Calculated properties

Q: What does rev-vdW-DF2 give for adsorbed NH₃ on Mo(321) (remark: this method missed its lab check on binding energies)?
A: The harmonic free energy of adsorption at 10 Pa (200 °C) is -0.09 eV, the harmonic free energy of adsorption at 10 Pa (300 °C) is 0.13 eV and the harmonic free energy of adsorption at 10 Pa (400 °C) is 0.34 eV.